Calculated properties

At the r²SCAN level, HgCdSTe (R3m) ((0001) biaxial strain, ε = -2%) shows a cell volume per atom of 29.8 Å3/atom.
At the PET-MAD-S 1.6 (machine-learned potential) level, Rb₂LiCdF₆ (Fm3̄m) shows a lowest zone-center optical phonon frequency (negative if imaginary) of 90.78 cm^-1.
According to PBEsol+DMFT, MnFe₄Pt₃ (Pm) ((001) biaxial strain, ε = +1%) has a calculated band gap Eg of 0.00 eV.
At the MACE-MPA-0 (machine-learned potential) level, SmLiO2 (R-3m) (remark: without LO-TO splitting) shows a highest optical phonon frequency at Γ of 792 cm^-1.
At the PET-OMAD-S (machine-learned potential) level, Al5SiS4 (I4/m) shows a formation energy from the elements of -0.55 eV atom⁻¹.
According to MACE-MPA-0 (machine-learned potential), HfTiPd₂Ge₄ (P4mm) has a shear modulus (VRH average) of 58.28 GPa, a Young's modulus (Voigt–Reuss–Hill average) of 151.4 GPa, a single-crystal elastic constant C11 of 187.4 GPa, a single-crystal elastic constant C12 of 117.8 GPa, a single-crystal elastic constant C13 of 91.86 GPa and a single-crystal elastic constant C33 of 160.4 GPa.
According to r²SCAN, TaMoAuAl5 (Pmm2) has a formation energy from the elements of -0.34 eV atom⁻¹.
At the MACE-MPA-0 (machine-learned potential) level, Ni₂Au₃CuSn₆ (P3̄1m) ((0001) biaxial strain, ε = +1%) shows a cell volume per atom of 21.0 Å3/atom.
According to GGA-PBEsol, CuAl3 (P63/mmc) has a spectral reflectance at 589 nm of 89.01 %, a 589 nm refractive index of 1.159, a k at 589 nm of 6.125, a 193 nm refractive index of 0.449 and a k at 193 nm of 2.099.
At the rVV10 level, Kr (Fm-3m) (at 8 GPa) shows a calculated lowest direct band-gap energy E_dir of 7.425 eV. Experiment gives Kr (solid, Fm-3m) at ambient pressure a band gap of 11.6 eV (single crystal).
According to SOGGA11, W₂CrMn (Fm3̄m) (same cell size and shape as V₂CrMn) has a bulk elastic modulus of 365 GPa.
According to HSE, Cs₂NiTeO₆ (P3̄m1) (P = 4 GPa) has a (V − V0)/V0 of -10.03 %.
According to MS2, MnAu2Sn (Fm-3m) (+0.75% uniaxial strain along [111]) has a calculated band gap Eg of 0.00 eV.
According to r²SCAN, Pt₅CuAl₄ (P4/mmm) has a cell volume per atom of 14.2 Å3/atom.
At the PET-MAD-S 1.6 (machine-learned potential) level, Hg₂InGa₄ (C2/m) shows a lowest zone-center optical phonon frequency (negative if imaginary) of 17.36 cm^-1.
According to MACE-MPA-0 (machine-learned potential), Mn₃Co₂ (C2/c) has a shear modulus (VRH average) of 95.68 GPa, a Young's modulus (Voigt–Reuss–Hill average) of 244.6 GPa, a Poisson's ratio (Hill) of 0.278, a longitudinal acoustic velocity (polycrystalline average) of 5.918 km s⁻¹, a polycrystalline transverse sound velocity of 3.281 km s⁻¹ and a θD from elastic constants of 495.9 K.